First-principles data

crystal, space group, case, method, remark, result
Ga4GeO10Si, No. 2, -, r2SCAN, -, lattice constant a 4.850 Å; lattice constant b 5.470 Å; lattice constant c 6.795 Å
Al5Ir4Ta, No. 123, "hafnium on the tantalum site, site fraction 1/4", MS-B86bl, -, density of states within about 0.4 eV of the Fermi level 0.249 states/eV per atom
N3ScZr2 (10-10) surface, No. 164, 11.1 Å thin film, HSE06, -, calculated band gap 0.0 eV
AsNbNi (100) surface, No. 62, 6.2 Å thin film, TM, doubtful: it includes the strain energy of another functional's geometry, surface energy 2.6 J/m2
CuIn2Nb, No. 123, "neutral niobium vacancy, supercell of 32 atoms", PBEsol, -, density of states within about 0.4 eV of the Fermi level 0.358 states/eV per atom
cubic hafnium(IV) nitride, No. 220, "silver on the hafnium site, site fraction 1/24", r²SCAN+D3(BJ), -, substitution energy 9.4 eV
Y5Sb3, P63/mcm, -, AM05, -, density of states within about 0.4 eV of the Fermi level 0.796 states/eV per atom
InGa4P5, I-4m2, "(100) surface, 5.9 Å film", r2SCAN, -, surface energy 0.9 J/m2
Li3NbO4 (lithium orthoniobate), No. 31, -, LDA, doubtful: it includes the strain energy of another functional's geometry, energy of formation -2.7 eV/atom
RaTe (radium telluride), No. 225, -, HSEsol+SOC, -, bulk modulus 31 GPa
Mo8Ta3W, No. 71, -, PET-OMat-S (machine-learned potential), -, bulk modulus 244 GPa
Ag2TeS, Cmc21, "(100) surface, 6.7 Å film", HSE12s, -, calculated smallest direct gap 1.369 eV
AuSn2Sb, R-3m, "(11-20) surface, 8.4 Å film", PBEsol, -, density of states within about 0.2 eV of the Fermi level 0.474 states/eV per atom
CaCo5Zn7, No. 5, "neutral cobalt vacancy (next to 3 Co and 7 Zn), 26-atom host supercell, chemical potentials taken from the elemental phases", HSE06, doubtful: it includes the strain energy of another functional's geometry, defect formation energy 1.3 eV
Ca4Mg, No. 9, -, HSE06, -, density of states within about 0.4 eV of the Fermi level 0.851 states/eV per atom
BaPdZn2, No. 160, "gallium on the zinc site (site 2 of 2), site fraction 1/16", r2SCAN, -, substitution energy -0.3 eV
Sc2Au6In, C2/m, "(010) surface, 15.0 Å film", r2SCAN, -, mean distance to the nearest neighbour 2.877 Å; distance between the film's outermost nuclei 12.80 Å; shortest distance between two atoms 2.856 Å
Cu2TaTi3, No. 123, -, HSE06, -, calculated band gap 0.0 eV
Y4Cd2MgZnAs4O4, I-42m, -, PBEsol, -, energy of formation -1.8 eV/atom
AlAu3Ba2Zn4, No. 115, "neutral zinc vacancy (site 2 of 3), 40-atom host supercell, chemical potentials taken from the elemental phases", PET-OMat-S (machine-learned potential), -, defect formation energy 0.5 eV
YMn2Ga2C, P4/mmm, "neutral Mn vacancy, 24-atom cell", r2SCAN, -, largest shift of a host atom 0.186 Å
AsSb3Te3, No. 12, -, r²SCAN+D3(BJ)+SOC, -, density of states within about 0.4 eV of the Fermi level 0.129 states/eV per atom
CoHfSi3 (100) surface, No. 65, 7.6 Å thin film, r2SCAN, -, mean distance to the nearest neighbour 2.320 Å; distance between the film's outermost nuclei 6.089 Å; shortest distance between two atoms 2.134 Å
Ba5O15Ta4, No. 164, "hafnium on the tantalum site (3-fold site), site fraction 1/4", r²SCAN-L, -, net spin moment of the cell 1 μB; largest spin moment on one atom 0.262 μB
Co2Hf, No. 227, "iron on the cobalt site, site fraction 1/16", PBEsol, -, lattice constant a 6.765 Å; mean distance from the doped site to its 6 nearest neighbours 2.378 Å; change in volume per atom 0.348 %
AsSc2Se (11-20) surface, No. 166, 5.7 Å thin film, r2SCAN, -, density of states within about 0.2 eV of the Fermi level 0.445 states/eV per atom
HNZr, No. 216, -, HSE06, -, calculated widest gap near the Fermi level 2.692 eV; calculated gap between filled and empty levels 2.692 eV
Ge6Se3Sn2Te5, No. 6, -, HSE06, doubtful: it includes the strain energy of another functional's geometry, energy of formation -0.1 eV/atom
La2MgZn (110) surface, No. 123, 10.7 Å thin film, mBEEF, -, work function 2.9 eV
As4BGa7Sb4, No. 1, "neutral arsenic-on-antimony antisite (site 2 of 4), supercell of 32 atoms", r2SCAN, -, mean outward shift of the defect site's first shell of neighbours -0.126 Å; largest shift of a host atom 0.140 Å
MnPPd, No. 129, "neutral palladium vacancy, supercell of 24 atoms", LDA, -, density of states within about 0.4 eV of the Fermi level 0.576 states/eV per atom; spin polarisation near the Fermi level -29.19 %; net spin moment of the cell 14.77 μB; largest spin moment on one atom 1.939 μB
As4LaY3, No. 65, "neutral arsenic vacancy (next to 2 La and 4 Y), supercell of 48 atoms", PBEsol, -, density of states within about 0.4 eV of the Fermi level 0.207 states/eV per atom